MoWN2 (space group P3m1, #156) (+1.5% uniaxial strain along [0001]) was studied in DFT-PBEsol, where its frequency of the lowest Γ-point optical mode (negative values denote imaginary frequencies) equals 93.52 cm-1. Within hybrid DFT (HSE06), In4Se3S (space group P3m1, #156) is found to have a calculated direct band gap of 0.953 eV. Within DFT-PBEsol, an isolated sheet of PtSnSe4 (+0.5% biaxial strain in its plane) is found to have a strain-induced change in total energy of 0.517 meV per atom and a mean normal membrane stress (tension positive) of 0.430 N/m. NbTaO5 (space group P2/m, #10) was studied in HSE06@PBE, where its calculated direct band gap equals 4.592 eV.